rock-salt PbSe, La-on-Pb substitution by DD-RSH-CAM -> distance from the La atom to its nearest neighbour, Se (charge +1) 3.00 Å, displacement of the La atom from the lattice site (charge +1) 0.00 Å